First-principles data

HISS run on interstitial H in amorphous In-Ga-Sn oxide (In:Ga:Sn = 4:1:1), 155-atom sample no. 5, Fermi level at the conduction band minimum, against ½H2 (remark: a learned potential made the glass; not checked against measurements; includes a lasting rearrangement of the glass) finished: most-stable-site formation energy (charge -1, OH plus two adjacent trapped electrons) = 0.44 eV
hybrid DFT (HSE06) run on an O vacancy in amorphous In-Ga-Zn oxide (In:Ga:Zn = 3:2:1), 174-atom sample no. 6, Fermi level at the conduction band minimum, against ½O2 (remark: a learned potential made the glass; not checked against measurements) finished: defect formation energy at the lowest-energy site, q = +2 = 1.59 eV